DFT (r2SCAN) gives neutral antisite Co on the Pd sublattice (next to 4 Fe, 6 Ni and 2 Pd) in Ni6Pd2CoFe3 [Pm, no. 6] (24-atom simulation cell) a density of states within about 0.4 eV of the Fermi level of 0.559 states/eV per atom, a spin polarisation near the Fermi level of -49.42 %, a net spin moment of the cell of 33.92 μB and a largest spin moment on one atom of 3.251 μB.
DFT-PBEsol predicts that Sn-site Rh in A15 SnV3 (sublattice concentration 1/8) has a density of states within about 0.4 eV of the Fermi level of 1.260 states/eV per atom.